crystal & space group & case & method & remark & result \\
\hline
Ga$_3$P$_2$As & I$\bar{4}$m2 & -3% biaxial strain parallel to (001) & PBEsol+D3+SOC & - & theoretical band gap 0.99 eV \\
MnFe$_2$Al$_3$ & P4/mmm & - & r²SCAN & doubtful: it relaxed to a cell whose proportions differ from the given one's by over 8% & volume 13.1 Å³/atom \\
AgCuMgSnTe4 & I-4 & -1% uniaxial strain along [001] & HSE & - & theoretical smallest direct gap 0.916 eV; energy relative to the unstrained cell 0.282 meV/atom; uniaxial stress, positive in tension -0.271 GPa \\
MgHg2Se2Te & Cmc21 & - & mTASK & - & theoretical smallest direct gap 0.633 eV \\
spinel zinc gallate & Fd$\bar{3}$m & uniaxially strained by +3% along [110] & r²SCAN & - & energy relative to the unstrained cell 6.586 meV/atom; uniaxial stress, positive in tension 6.758 GPa \\
Ca$_2$CuSnN & P4/mmm & - & MACE-MPA-0 (machine-learned potential) & - & volume 20.5 Å³/atom \\
Y$_2$MoNbSi$_2$ & P$\bar{4}$m2 & - & GGA-PBEsol & doubtful: two programs disagree under PBEsol & density of states within about 0.2 eV of the Fermi level 0.735 states/eV per atom \\
TlInBi$_2$O$_8$ & C2/m & - & SevenNet-0 (machine-learned potential) & - & elastic Debye temperature 158.6 K \\